First-principles data

GGA-PBEsol gives neutral interstitial carbon in TiSiC<sub>2</sub> [R3m, no. 160] (28-atom cell, from the pure elements) a defect formation enthalpy ΔH<sub>f</sub> of 1.51 eV.
r²SCAN gives a neutral missing tellurium atom (site 2 of 5) in Ga<sub>7</sub>Te<sub>10</sub> [R32, no. 155] (34-atom cell, Te-rich) a defect formation enthalpy ΔH<sub>f</sub> of 1.21 eV.
GGA-PBE gives a neutral C vacancy in Hf4Al2CN [P-3m1] (32-atom cell, from the pure elements) a defect formation enthalpy ΔH<sub>f</sub> of 3.12 eV.
DFT-LDA gives a neutral missing sulfur atom in antifluorite Li<sub>2</sub>S (48-atom cell, S-rich) a defect formation enthalpy ΔH<sub>f</sub> of 4.89 eV.
GGA-PBE predicts that a neutral Li interstitial in WSiC2 [P3m1] (32-atom cell, from the pure elements) (remark: doubtful: it includes the strain energy of another functional's geometry) has a defect formation enthalpy ΔH<sub>f</sub> of 1.15 eV.
AM05 predicts that a neutral missing oxygen atom in low cristobalite (SiO<sub>2</sub>) (24-atom cell, Si-rich) (remark: doubtful: it includes the strain energy of another functional's geometry) has a defect formation enthalpy ΔH<sub>f</sub> of 0.97 eV.
SevenNet-l3i5 (machine-learned potential) predicts that a neutral Si vacancy in TiSiO4 [F-43m] (24-atom cell, from the pure elements) has a defect formation enthalpy ΔH<sub>f</sub> of 15.44 eV.
revPBE predicts that a neutral missing sulfur atom (3-fold site) in HfGeZr<sub>2</sub>S<sub>8</sub> [P-42m, no. 111] (24-atom cell, from the pure elements) (remark: doubtful: it includes the strain energy of another functional's geometry) has a defect formation enthalpy ΔH<sub>f</sub> of 1.35 eV.
revTPSS gives neutral antisite silicon on the germanium sublattice (site 2 of 4) in SnSi<sub>4</sub>CGe<sub>4</sub> [Cm, no. 8] (30-atom cell, from the pure elements) (remark: doubtful: it includes the strain energy of another functional's geometry) a defect formation enthalpy ΔH<sub>f</sub> of 0.03 eV.
SevenNet-0 (machine-learned potential) gives a neutral I vacancy in a sheet of PbFI (under +1.5% of biaxial strain in its plane, 24-atom cell, from the pure elements) a defect formation enthalpy ΔH<sub>f</sub> of 1.63 eV.
GGA-PBE gives a neutral missing magnesium atom in normal spinel Mg<sub>2</sub>TiO<sub>4</sub> (28-atom cell, from the pure elements) a defect formation enthalpy ΔH<sub>f</sub> of 8.61 eV.
GGA-PBE gives a neutral missing ruthenium atom (14-fold site) in Ru<sub>3</sub>Rh<sub>2</sub>NiAl<sub>6</sub> [C2/m, no. 12] (24-atom cell, from the pure elements) a defect formation enthalpy ΔH<sub>f</sub> of 1.50 eV.
MACE-MPA-0 (machine-learned potential) predicts that a neutral missing platinum atom in L10 PtFe (32-atom cell, Pt-rich) (remark: not the ground state) has a defect formation enthalpy ΔH<sub>f</sub> of 2.19 eV.
GGA-PBE gives a neutral missing sulfur atom (next to 3 Sn) in SnReS<sub>4</sub> [P-6m2, no. 187] (24-atom cell, from the pure elements) (remark: doubtful: it includes the strain energy of another functional's geometry) a defect formation enthalpy ΔH<sub>f</sub> of 0.61 eV.
SCAN predicts that a neutral missing carbon atom (next to 4 Zr) in ZrSiC<sub>2</sub> [P3m1, no. 156] (32-atom cell, from the pure elements) (remark: doubtful: it includes the strain energy of another functional's geometry) has a defect formation enthalpy ΔH<sub>f</sub> of 1.73 eV.
r²SCAN predicts that a neutral missing nitrogen atom in epsilon-Ti<sub>2</sub>N [P4<sub>2</sub>/mnm, no. 136] (24-atom cell, N-rich) has a defect formation enthalpy ΔH<sub>f</sub> of 4.63 eV.